| Formula | Symmetry | Functional | Remark | Result |
|---|---|---|---|---|
| MoWNb2S8 | Pmm2 | PBE+D3(BJ) | doubtful | D(E) averaged from about 0.4 eV below to about 0.4 eV above E_F 0.441 states/eV per atom |
| dolomite-type BaB2TiO6 | - | DFT-PBE | - | average ε_∞ 4.094; n_avg (long-wavelength limit, mean over directions) 2.023; extraordinary minus ordinary refractive index -0.276 |